{"compound": "wurtzite GaN", "space_group": "P63mc", "system": "Fe on Ga's site next to Si on Ga's site, charge 0, C1 symmetry, local vibrational mode: the highest of 8, mainly a stretch of N-Si", "method": "HSE06 at r2SCAN's lattice", "harmonic vibrational frequency [cm-1]": 843}
{"compound": "orthorhombic titanium disilicide (TiSi2)", "space_group": "Fddd, no. 70", "system": "complex of the H interstitial and a Ti vacancy, axes labelled so that c > b > a", "method": "PBEsol + defect scattering theory", "remark": "not checked against measurements", "direction-averaged residual resistivity per atomic percent in the dilute limit [μΩ cm per at.%]": 30.9}
{"compound": "solid Ba2(C9H19N4)4 (C9H19N4 has SMILES CC(=CC(C)=NN(C)C)[N-]N(C)C)", "system": "molecular crystal, sp. gr. P-1, Z(primitive) = 1", "method": "rev-vdW-DF2", "average Ba–N bond length [Å]": 2.896, "average Ba–C bond length [Å]": 3.137, "average distance between bridged Ba atoms [Å]": 4.141, "closest approach of hydrogen atoms in different molecules [Å]": 2.10, "shortest intermolecular d(N···H) [Å]": 2.61, "shortest intermolecular d(C···H) [Å]": 2.76}
{"compound": "interstitial H near the interface of HfO2/SiO2 on Si0.75Ge0.25(001) strained to Si", "system": "0.3 Å into the amorphous SiO2 from interface 4, the lower (001) face of Si0.75Ge0.25 against SiO2, bonded to 1 O at charge +1, bonded to 1 Si at charge -1", "method": "DFT (r2SCAN)", "remark": "one site in one model; one charge is only metastable; its rebonding leaves an atom further out short of a bond; not converged with the cell's size; its depth differs with its charge; the same calculation in HSE06 missed its lab check", "Fermi level position above the Si0.75Ge0.25 VBM where the stable charge state changes between 0 and -1 [eV]": -0.81}
{"compound": "bare hexagonal La2O3(0001) surface", "system": "Si atom (in H2ISi; bonded to 2 H and I, and to O of the surface) of reacted SiH2I2 (split into H2ISi (on La and O) and I (on La)), adsorbed at a surface density of 0.83 × 10¹⁴ per cm²", "method": "HSE06 ΔSCF on r2SCAN+rVV10 geometries", "remark": "its lab check passed, but had no case like this; other products may be lower; a little less sure, as it converged slowly", "Si 2p3/2 binding energy (referenced to the vacuum level of the adsorbate-free surface, calibrated to one measured line) [eV]": 106.45}
{"compound": "tetragonal moly disilicide (MoSi2)", "space_group": "I4/mmm, no. 139", "system": "In diffusion by exchange with a vacancy, Si-site substitutional–vacancy pair, vacancy also on the Si site", "method": "RPBE on r2SCAN geometries", "remark": "not checked against measurements; activation energies built on it missed their lab check", "Em in the (001) plane [eV]": 0.80, "upper-bound activation energy for migration in three dimensions [eV]": 1.64, "maximum saddle-point energy of the dopant-moving jumps, with the lowest dopant–vacancy pair as zero [eV]": 0.36}
{"compound": "fluorinated (0001) surface of α-Al2O3, with 5.1 terminal and 5.1 bridging F per nm²", "system": "recoil ejection of AlF from the surface, 33.07 eV recoil along the outward surface normal applied to AlF as a unit, bridging ligands included, 5 Al-O and 2 F-Al surface bonds, Al 3.24 Å beneath the topmost atom, 1.37 nm² supercell, T = 0 K, single MD trajectory", "method": "r2SCAN molecular dynamics", "increase in potential energy at t = 4.61 fs [eV]": 2.55, "increase in potential energy at t = 9.43 fs [eV]": 5.50, "increase in potential energy at t = 13.72 fs [eV]": 7.30, "increase in potential energy at t = 19.09 fs [eV]": 8.26, "increase in potential energy at t = 24.79 fs [eV]": 9.13, "increase in potential energy at t = 31.21 fs [eV]": 10.20}
{"compound": "4H-carborundum", "space_group": "P63mc, no. 186", "system": "La substitutional on C, polytype 4H, h site of the C sublattice, charge q = +3, relaxed geometry with off-site La", "method": "hybrid DFT (HSE06)", "remark": "from a small supercell, whose images affect the defect strongly", "La–Si distance for the 3rd nearest Si atom among the neighbors of La and of its initial site [Å]": 2.71, "k_stretch(La–Si) for the 3rd closest Si to La among those adjacent to it or to its initial site [eV/Å²]": 9.3, "lanthanum–silicon separation for the 4th closest Si in the combined coordination environment of La and its unrelaxed site [Å]": 2.81, "k_stretch(La–Si) for the 4th closest Si to La among those adjacent to it or to its initial site [eV/Å²]": 7.6}
{"compound": "amorphous In-Ga-Zn oxide (In:Ga:Zn = 1:3:2)", "system": "O atom (neighbours Ga at 1.93 Å (which has 3 O), Ga at 1.97 Å (4 O), Zn at 2.10 Å (5 O), In at 2.27 Å (5 O); 2.87 Å from the defect) at an O vacancy (charge 0; the missing O was bonded to 2 Ga and 1 Zn; nearest metals Ga at 1.5 Å, Ga at 1.5 Å, Zn at 2.0 Å, Ga at 2.9 Å and Zn at 3.5 Å), 1 eV broadening, energy scale calibrated to ZnO's measured peak", "method": "r2SCAN with a full core hole", "remark": "not checked against measurements; a learned potential made the glass", "X-ray absorption cross-section σ at O K-edge peak 1 of 3 [Mb]": 0.94, "O K-edge XAS peak cross-section (peak 2 of 3) [Mb]": 1.07, "peak absorption cross section σ_peak at the oxygen K edge (3rd peak out of 3) [Mb]": 0.89}
{"compound": "ScAl", "space_group": "Pm-3m", "system": "free-standing 1.26 nm diameter [111] nanowire, 38 atoms per repeat, as Al19Sc19, 300 K, current along the wire", "method": "RPBE on rescaled r2SCAN geometries", "remark": "not checked against measurements; partly reconstructed from the ideal cut; functionals differ widely on its moments", "G_ball [G₀]": 4.63, "ballistic conductance per unit cross-sectional area [×10¹⁵ S/m²]": 0.281, "Sharvin conductance per unit area relative to the bulk value": 0.737, "σ/σ_bulk in the constant relaxation time approximation with τ = τ_bulk": 0.259, "G↑/(G↑ + G↓) in the ballistic limit (↑ = majority spin) [%]": 62}
{"compound": "surface-hydroxylated bixbyite-structured In2O3(111) bearing 3.4 bridge-bonded OH per nm²", "system": "adsorbed product of the step O-InMe2* + H2O2 → O-InMe(OMe)* + H2O (earlier: InMe3 binds at O-H and loses Me as CH4), adsorbed at a surface density of 0.56 × 10¹⁴ per cm²", "method": "r2SCAN on r2SCAN+rVV10 geometries", "remark": "the product may have lower forms", "adsorption-induced vacuum level shift ΔE_vac (relative to the surface without adsorbate) [eV]": 0.23}
{"compound": "CoCl2(10-14) with an extra CoCl2 formula unit", "system": "reaction Co* + 2 Cl* + HCOOH(g) → CoCl(HCOO)(g) + HCl(g) at the added Co atom (originally bonded to 4 Cl), 1.49 nm² slab cell", "method": "RPBE//r2SCAN+rVV10", "remark": "r2SCAN+rVV10 missed its lab check on which materials etch; its electronic state is in doubt", "overall reaction energy per atom removed [eV]": 0.74}
{"compound": "α-cristobalite SiO2(101) with 4.9 single silanols per nm²", "system": "reaction O-AlCl2* + H2 → O-AlHCl* + HCl (co-reactant's ligand exchange; following O-H* + AlCl3 → O-AlCl2* + HCl; the grafted Al is bonded to one O and one OH of the surface), 1.63 nm² cell", "method": "transition-state theory on r2SCAN+rVV10", "remark": "this method missed its lab check on barriers", "log10 of the pseudo-first-order rate constant (s⁻¹) for reaction of a free site with the gas at 1 Torr and 100 °C": -20.6, "log10 of the pseudo-first-order rate constant (s⁻¹) for reaction of a free site with the gas at 1 Torr and 200 °C": -15.5, "log10 of the pseudo-first-order rate constant (s⁻¹) for reaction of a free site with the gas at 1 Torr and 300 °C": -12.2, "log10 of the pseudo-first-order rate constant (s⁻¹) for reaction of a free site with the gas at 1 Torr and 400 °C": -9.9}
{"compound": "hexagonal niobium disilicide (NbSi2)", "space_group": "P6222, no. 180", "system": "Na substitutional on Si, chemical potentials bounded by the elemental phases or spontaneous vacancy formation, competing compounds not considered", "method": "optB86b-vdW on r2SCAN geometries", "remark": "not checked against measurements", "defect formation energy of dissolved Na, Nb-rich chemical potentials, bulk Na reference [eV]": 2.32, "defect formation energy of dissolved Na, Si-rich chemical potentials, bulk Na reference [eV]": 3.12}
{"compound": "Ga DB backed by three N atoms near the GaN(0001)/Al2SiO5 interface", "system": "0.9 Å into the GaN from interface 1, the Ga face, (0001), of GaN against Al2SiO5, total charge 0, reaction: Ga-H → bare Ga + H on a nearby anion", "method": "RPBE", "remark": "one path at one site in one model; not checked against measurements", "forward barrier height [eV]": 1.90}
{"compound": "a-InGaZnO (In:Ga:Zn = 3:2:1)", "system": "In atom (bonded to 5 O; to 6 O without the defect; 2.70 Å from the defect) at an O vacancy holding one H (charge -1; as H on metal; the missing O was bonded to 4 In; nearest metals In at 1.9 Å, In at 2.1 Å, In at 2.4 Å, In at 2.9 Å and Ga at 3.5 Å)", "method": "DFT (r2SCAN)", "remark": "such values missed their lab check, which had only other elements; a learned potential made the glass; it may ionize in a larger cell; metals trap two of the electrons, and in HSE06 such forms are almost never as stable as charge +1", "¹¹⁵In nuclear quadrupole coupling constant (C_Q) [MHz]": 431, "EFG asymmetry parameter η": 0.12}
{"compound": "monoclinic tungstia (WO3)", "space_group": "P21/c, no. 14", "system": "As substitutional on O, Wyckoff position 4e, coordinated by 2 W at 1.91 Å on average", "method": "DD-RSH-CAM", "remark": "this charge state isn't settled", "minimum As–O interatomic distance in charge state +7 [Å]": 1.76, "displacement of As from the lattice site in charge state +7 [Å]": 2.03}
{"compound": "bimolecular gas-phase exchange AlHF2 + SiH4 → AlH2F + SiH3F", "method": "transition-state theory with Eckart tunneling on ωB97M-V//ωB97X-D3(BJ)", "remark": "not checked against measurements", "log10 of the per-collision reaction probability at 100 °C in the high-pressure limit": -11.1, "log10 of the per-collision reaction probability at 200 °C in the high-pressure limit": -9.6, "log10 of the per-collision reaction probability at 300 °C in the high-pressure limit": -8.6, "log10 of the per-collision reaction probability at 400 °C in the high-pressure limit": -7.8}
{"compound": "beta-Si3N4", "space_group": "P63/m", "system": "interstitial Ir, charge 0, spin 1/2, about C1 symmetry, nucleus: Si with 4 N at 1.72 to 1.74 Å, 3.54 Å from the atom with the most spin", "method": "PBEsol on HSE06 geometries", "N↑ − N↓ in the atom's Voronoi cell [electrons]": 0.011}
{"compound": "gas-phase reaction CoCp2 + SiF(OSiH3)3 → CoCpF + Si(OSiH3)3(cyclo[CHCHCHCHCH])", "system": "second reactant: a molecular model of a fluoride; surface modeled: silica", "method": "r2SCAN-D4//ωB97X-D3(BJ)", "remark": "not checked against measurements", "enthalpy of reaction at 298 K [kJ mol⁻¹]": 223.7}
{"compound": "amorphous In-Zn-O with In:Zn = 1:3", "system": "O atom (bonded to 4 Zn; 3.17 Å from the defect) at an O vacancy holding one H (charge +1; as H on metal; the missing O was bonded to 1 In and 3 Zn; nearest metals Zn at 1.8 Å, In at 2.1 Å, Zn at 2.5 Å, Zn at 2.6 Å and Zn at 2.9 Å)", "method": "DFT (r2SCAN)", "remark": "such values missed their lab check; a learned potential made the glass", "¹⁷O quadrupole coupling C_Q (eQV_zz/h) [MHz]": -2.01, "EFG asymmetry parameter η": 0.08}
{"compound": "bare TiO2(110) in the rutile structure", "system": "ordered monolayer of the thiol C6H6S (R-SH → RS* + H*, R = phenyl, H* on a surface anion), surface density 2.61 molecules per nm², 1 in each cell", "method": "optB88-vdW on rev-vdW-DF2 geometries", "remark": "this kind of calculation missed its lab check; sensitive to the slab's thickness; such changes were mostly too negative", "work function shift ΔΦ on coating (vacuum-level step, excluding band bending) [eV]": -0.56}
{"compound": "RhAl", "space_group": "Pm-3m", "system": "Li migration by the vacancy mechanism, on Rh's site, paired with a vacancy of Rh", "method": "RPBE on r2SCAN geometries", "remark": "not checked against measurements; an upper bound; activation energies built on it missed their lab check", "activation energy for migration in three dimensions [eV]": 3.17, "maximum saddle-point energy of the dopant-moving jumps, with the lowest dopant–vacancy pair as zero [eV]": 1.72}
{"compound": "amorphous Ga2O3", "system": "Ga atom (bonded to 5 O; 3.69 Å from the defect) at an O vacancy holding one H (charge -1; as H on metal; the missing O was bonded to 3 Ga; nearest metals Ga at 1.4 Å, Ga at 1.7 Å, Ga at 2.1 Å, Ga at 3.1 Å and Ga at 3.5 Å)", "method": "LAK on r2SCAN geometries", "remark": "such values missed their lab check; a learned potential made the glass; metals trap two of the electrons; the sign means little, as η is near 1", "⁷¹Ga quadrupolar coupling constant C_Q [MHz]": -18.8}
{"compound": "In-site-doped InGaZnO4 (R3m, Ta/(Ta + In) = 4 at.%, N_Ta = 4.9×10²⁰ cm⁻³)", "system": "Ga/Zn layer-ordered crystal, periodic neutral dopants, pristine r2SCAN cell, no SOC", "method": "DFT (r2SCAN)", "remark": "not checked against measurements", "EF − EC (undoped host with the same number of electrons in jellium) [eV]": 1.140}
{"compound": "gas-phase abstraction Pt(CH3)3Cp + O → Pt(CH2)(CH3)2Cp + OH", "method": "ωB97X-D3(BJ)", "entropy of activation at 298 K and 1 bar relative to the separated reactants on the triplet path [J/(mol K)]": -122.9, "ZPE term in the triplet-channel enthalpy barrier referenced to infinitely separated reactants [kJ mol⁻¹]": -13.2}
{"compound": "diamond-cubic Ge", "space_group": "Fd-3m", "system": "Er on Ge's site, charge +1, Er relaxed off the site", "method": "DFT (r2SCAN)", "remark": "rough, as its electronic state depends on the k-points; its structure depends on the supercell's size", "Er displacement from the ideal lattice site [Å]": 0.82}
{"compound": "a-InGaZnO (In:Ga:Zn = 2:3:1)", "system": "O atom (bonded to 2 In and 2 Ga; 3.72 Å from the defect) at an O vacancy (charge 0; the missing O was bonded to 1 In and 2 Ga; nearest metals Ga at 1.6 Å, Ga at 1.6 Å, In at 2.3 Å, Ga at 3.5 Å and Ga at 3.8 Å)", "method": "DFT (r2SCAN)", "remark": "such values missed their lab check; a learned potential made the glass", "¹⁷O quadrupole coupling C_Q (eQV_zz/h) [MHz]": 2.69, "EFG asymmetry parameter η": 0.74}
{"compound": "diffusion of the pair of substitutional Ta and a vacancy on Al sites along the Σ5 (210)[001] symmetric tilt grain boundary in L12 Al3Sc", "method": "DFT (r2SCAN)", "remark": "not checked against measurements", "barrier height for diffusive migration along [001] [eV]": 1.12, "barrier height for diffusive migration along [1-20] [eV]": 1.76, "minimum migration barrier over directions, relative to the bulk value [eV]": -0.44, "migration barrier in the easiest direction minus the bulk's, plus the segregation energy [eV]": -1.76}
{"compound": "the reaction Mo(CH2CHCH2)Cp(CO)2* → MoCp(CO)2* + CH2CHCH2* on Mo(110) precovered with 11.4 O per nm²", "system": "1.75 nm² cell", "method": "harmonic transition-state theory on rev-vdW-DF2", "remark": "this method missed its lab check on clean surfaces' barriers; the layer has a lower arrangement that the search missed; the layer rearranges into a higher form than its reference, and a lower one may exist; may be too fast, as any rise to the separated fragments isn't counted", "log10 of the reactive sticking probability at 300 °C, assuming no blocking by the layer": 0.0}
{"compound": "zinc-blende InP", "space_group": "F-43m", "system": "Mg on In's site next to P on In's site, charge 0, spin 1/2, about C1 symmetry, nucleus: In with 4 P at 2.54 to 2.61 Å, 6.43 Å from the atom with the most spin", "method": "r2SCAN on HSE06 geometries", "remark": "the isotropic part lacks core polarization; in a test radical the isotropic part was over 25% off the all-electron value", "isotropic hyperfine coupling constant a_iso for ¹¹⁵In [MHz]": 128, "anisotropic ¹¹⁵In hyperfine interaction constant b (A∥ = a + 2b) [MHz]": 5.76}
{"compound": "wurtzite GaN alloyed with Sr and Ge at 16.7% and 16.7% of the cation sites, respectively", "system": "zero stress, single Ga32Sr8Ge8N48 SQS, homogeneous polarization switching via the nonpolar h-BN-like phase", "method": "DFT (PBEsol)", "remark": "the same calculation in r2SCAN+rVV10 missed its lab check; real films switch at far lower fields", "forward intrinsic coercive field (maximum-slope estimate from the switching path) [MV/cm]": 45.9, "intrinsic coercive field for backward switching, from the steepest slope of the energy path [MV/cm]": 46.0}